DFT results

| compound | symmetry | case | method | bulk modulus [GPa] |
|---|---|---|---|---|
| Fe2Co2Al | R-3m, rhombohedral | - | r2SCAN meta-GGA | 183 |
| Ti2S3 | C2/m, monoclinic | - | r2SCAN meta-GGA | 85 |
| Sc4Mn4Si7 | I4/mmm, tetragonal | ISPIN = 1 | r2SCAN meta-GGA | 160 |
| Hf5Te4 | I4/m, tetragonal | - | r2SCAN meta-GGA | 83 |
| FeSbTe | P2_1/c, monoclinic | - | r2SCAN meta-GGA | 72 |
| Sr3Fe2O7 | Cmcm, orthorhombic | - | r2SCAN meta-GGA | 138 |
| Li2SiS3 | Cmc2_1, orthorhombic | - | r2SCAN meta-GGA | 39 |
| GaGeO3 | P-31m | - | r2SCAN meta-GGA | 137 |
| AgInTeSe | I2_12_12_1, orthorhombic | - | r2SCAN+rVV10 | 48 |
| NbAs2 | C2/m, monoclinic | - | r2SCAN meta-GGA | 135 |
| PbCd2Cl6 | P-31m, trigonal | - | r2SCAN+rVV10 | 40 |
| NiSc3AlS7 | P63 | - | r2SCAN meta-GGA | 82 |
| MgPt2Si2 | C2/m | - | r2SCAN meta-GGA | 147 |
| Sc5O7 | P-1, triclinic | - | r2SCAN meta-GGA | 142 |
| FeCrO3 | R3c | - | r2SCAN meta-GGA | 224 |
| TmTiGe | P4/nmm, tetragonal | - | r2SCAN meta-GGA | 98 |
| Li2SnTe3 | Cc, monoclinic | - | r2SCAN meta-GGA | 22 |
| Ca2MoO4 | Pbca, orthorhombic | - | r2SCAN meta-GGA | 144 |
| MoRu2 | C2/m, monoclinic | - | r2SCAN meta-GGA | 306 |
| YPtAs | P6_3/mmc, hexagonal | - | r2SCAN meta-GGA | 122 |
| LaFeGe2O7 | P2_1/c, monoclinic | - | r2SCAN+U | 135 |
| GaCr5Se8 | C2/m, monoclinic | - | r2SCAN meta-GGA | 52 |
| As4Se4 | P21/c | - | r2SCAN meta-GGA | 8 |
| PaCF | R-3m | - | r2SCAN meta-GGA | 158 |